Computed values

According to DFT (LDA), trigonal SnZnPAs (P3m1, No. 156) has a bulk modulus K of 66 GPa.